Computed values

Crystal	Space group	Functional	net spin moment [μB per atom]
Ti2WB6	P6/mmm, hexagonal	r2SCAN meta-GGA	0.00
Fe8Co16Sn7B	Fm-3m, cubic	DFT (PBEsol)	1.28
BaSnSb2	I4/mcm	r2SCAN+rVV10	0.00
SbAsO5	C2	r2SCAN+rVV10	0.00
LaYRh2	Amm2	r2SCAN meta-GGA	0.00
La2MgSnO6	P21/c	r2SCAN meta-GGA	0.00
calcium orthovanadate	R-3c, rhombohedral	r2SCAN meta-GGA	0.00
KPd2InGe	P4/nmm, tetragonal	r2SCAN+rVV10	0.00